DFT results

Within PBEsol, (Ca, Ta) co-doped anatase TiO$_2$ (1 Ca_Ti + 2 Ta_Ti in 16 f.u.) (stress-free P1 cell, most stable atomic arrangement found, axes from the ideal anatase lattice (a ≤ b), evaluated for a single domain at 0 K with strain clamped) (remark: the same calculation in r2SCAN+rVV10 missed its lab check; the cell is polar, so this may be a frozen ferroelectric's response) is found to have a mean static permittivity of 49.8, a static permittivity along a of 58.0, a static permittivity along b of 64.8 and a static permittivity along c of 26.7.
Within HSE06-D3(BJ)//r²SCAN+rVV10 with a ωB97M-V cluster correction, the reaction H2Se(g) → SeH* + H* (dissociative adsorption) at the two atoms of one dimer (bare Si and bare Si) on otherwise chlorine-terminated Si(001) 2x1 surface (2.36 nm² surface cell) (remark: r2SCAN+rVV10 missed its lab check on barriers) is found to have an activation barrier (from the adsorbed state) of 0.33 eV, a transition-state energy (relative to the separated reactants) of -0.94 eV and a reverse barrier of 2.04 eV.
Within r²SCAN-D4//ωB97X-D3(BJ), the gas-phase protolysis RhCl(CO)2 + N2H4 → Rh(NH2NH)(CO)2 + HCl (remark: the same calculation in ωB97M-V missed its lab check on activation energies) is found to have a transition-state enthalpy at 298 K (relative to the separated reactants, singlet path, step 1 of 2) of -66.1 kJ/mol.
A $\mathrm{Ti_{Hf}}$-$\mathrm{O_{i}}$ pair in monoclinic HfO$_2$ (space group P2$_1$/c, No. 14) (q = -2, 3-fold coordinated O site, host O–Hf bond lengths 2.04–2.14 Å) was studied in r²SCAN (remark: such values missed their lab check), where its initial-state O 1s binding-energy shift from the perfect crystal (one atom 5.6 Å from the defect's centre) equals -0.29 eV.